Computed values

Formula & Symmetry & System & Functional & Remark & Isotropic ¹⁷O hyperfine coupling a [MHz] & Axial ¹⁷O hyperfine coupling b (A∥ = a + 2b) [MHz] \\
\hline
monoclinic hafnium oxide & P2_1/c, no. 14 & pair made of a Lu dopant on a Hf site and a W dopant on a Hf site (Lu_Hf–W_Hf), charge -1, spin 1, about C1 symmetry, nucleus: O with 1 W at 1.99 Å, 1 Hf at 2.03 Å and 1 Lu at 2.27 Å, 1.99 Å from the atom with the most spin & r²SCAN on HSE06 geometries & in a test radical the isotropic part was over 25% off the all-electron value & -3.39 & -2.45 \\